Crystal; System; Method; Remark; Result
α-cristobalite SiO2(101) with 4.9 single silanols per nm²; "band of the C-C stretch of CH3 bonded to C (the lower in wavenumber of 2 such; one mode per cell) at the reacting site after the step O-HfCl3* + iPrOH → O-HfCl2(OiPr)* + HCl (earlier: HfCl4 binds at O-H and loses Cl as HCl), 1.6 nm² cell"; DFT (PBEsol); "not checked against measurements; another conformer than in r2SCAN+rVV10; the product may have lower forms"; infrared intensity I⊥ (per cell, field perpendicular to the surface plane) 0.6 km/mol
β-Si3N4(0001) surface terminated with 6.0 NH2 and 6.0 NH per nm²; band of the antisymmetric N-H stretch of weakly hydrogen-bonded NH2 bonded to Hf and Si (one mode per cell) at the reacting site before the step N-HfCl2(NH2)* + NH3 → N-HfCl(NH2)2* + HCl (earlier: HfCl4 binds at N-H and loses Cl as HCl, then NH3 replaces the grafted group's Cl with NH2, releasing HCl), supercell cross-section 1.5 nm²; r²SCAN+rVV10; not checked against measurements; infrared intensity I⊥ (per cell, field perpendicular to the surface plane) 6.8 km/mol
Si(100)-2×1 saturated with one NH2 and one H per dimer (NH2 groups aligned on one side of the row); band of the Si-N stretch of NH bonded to Hf and Si (one mode per cell) at the reacting site after the step N-H* + HfCl4 → N-HfCl3* + HCl, supercell cross-section 1.2 nm²; DFT (PBEsol); "not checked against measurements; the product may have lower forms; rough, from few k-points"; IIR per cell (in-plane, x + y) 260 km/mol
Ge(100)-(2×1), with one SH and one H on each dimer, and every SH on the same side of the row; "band of the bend of SH bonded to Ge and Hf (the higher in wavenumber of 2 such; one mode per cell) at the reacting site after the step S-H* + HfCl4 → S-HfCl3* + HCl, 1.3 nm² cell"; rev-vdW-DF2; "not checked against measurements; the product may have lower forms"; infrared intensity I⊥ (per cell, field perpendicular to the surface plane) 0.0 km/mol
amorphous InGaZnO4 with 6.9 OH per nm²; band of the Sn-O stretch of OH bonded to Sn (one mode per cell) at the reacting site after the step O-SnMe3* + H2O → O-SnMe2(OH)* + CH4 (earlier: SnMe4 binds at O-H and loses Me as CH4), 1.2 nm² cell; DFT (PBEsol); "not checked against measurements; one small patch, and a learned potential made the glass; another conformer than in r2SCAN+rVV10; the product may have lower forms"; infrared intensity I⊥ (per cell, field perpendicular to the surface plane) 0.1 km/mol
pristine Ru(0001) slab; "band of the rock of CH3 bonded to N (mixed with the antisymmetric N-C stretch of CH3 bonded to N; the 3rd highest in wavenumber of 3 such; 2 modes per cell) at the reacting site after the step SiMe3* → SiMe2* + Me* (earlier: SiMe3(NMe2) dissociates at its bond to NMe2), supercell cross-section 1.0 nm²"; DFT (PBEsol); "not checked against measurements; the product may have lower forms"; infrared intensity I⊥ (per cell, field perpendicular to the surface plane) 0.0 km/mol
OH-covered monoclinic HfO2(-111) (2.3 terminal OH nm⁻², 2.3 bridging OH nm⁻²); "band of the O-H stretch of hydrogen-bonded OH bonded to two Hf (the 3rd highest in wavenumber of 3 such; one mode per cell) at the reacting site after the step O-H* + TiCl4 → O-TiCl3* + HCl, supercell cross-section 1.3 nm²"; DFT (PBEsol); "not checked against measurements; the product may have lower forms"; infrared intensity I⊥ (per cell, field perpendicular to the surface plane) 33 km/mol